Formula, Space group, System, Functional, Result
PtAu, P6_3/mmc, "(10-10) facet, 14.5 Å slab", r²SCAN, mean distance to the nearest neighbour 2.766 Å; distance between the film's outermost nuclei 12.57 Å; shortest distance between two atoms 2.739 Å
SrLa4Se5, I4/mmm, "(110) facet, 6.0 Å slab", r²SCAN, mean distance to the nearest neighbour 3.029 Å; distance between the film's outermost nuclei 3.529 Å; shortest distance between two atoms 3.005 Å
RhPtPd4, C2/m, "(001) facet, 4.2 Å slab", r²SCAN, mean distance to the nearest neighbour 2.658 Å; distance between the film's outermost nuclei 2.434 Å; shortest distance between two atoms 2.615 Å
ZrCu3, P6_3/mmc, "(0001) facet, 4.2 Å slab", r²SCAN, mean distance to the nearest neighbour 2.568 Å; distance between the film's outermost nuclei 2.057 Å; shortest distance between two atoms 2.542 Å
Y2Ni6B, Fm-3m, "(111) facet, 17.8 Å slab", r²SCAN, mean distance to the nearest neighbour 2.166 Å; distance between the film's outermost nuclei 16.21 Å; shortest distance between two atoms 1.970 Å
pseudobrookite Sc2TiO5, -, "(001) facet, 10.0 Å slab", HSE06, mean distance to the nearest neighbour 1.914 Å; distance between the film's outermost nuclei 8.063 Å; shortest distance between two atoms 1.731 Å
TiAlNb2C4, C2/m, "(010) facet, 7.7 Å slab", r²SCAN, mean distance to the nearest neighbour 2.092 Å; distance between the film's outermost nuclei 6.255 Å; shortest distance between two atoms 2.022 Å
ruthenium diselenide (RuSe2), C2/m, "two-dimensional crystal, number of layers: 1", HSE06+D3, mean distance to the nearest neighbour 2.391 Å; height between the outermost atoms 3.308 Å; lattice constant a 3.532 Å; lattice constant b 5.659 Å